amorphous InGaZnO4, O atom (bonded to 1 In and 3 Ga; 2.30 Å from the defect) at an O vacancy holding one H (charge -1; as H on metal; the missing O was bonded to 2 Ga and 1 Zn; nearest metals Ga at 1.9 Å, Zn at 2.1 Å, Ga at 2.7 Å, Ga at 3.1 Å and Zn at 3.4 Å) by r²SCAN (remark: such values missed their lab check; a learned potential made the glass; it may ionize in a larger cell; metals trap two of the electrons, and in HSE06 such forms are almost never as stable as charge +1) → ¹⁷O C_Q -2.61 MHz, electric field gradient asymmetry parameter 0.44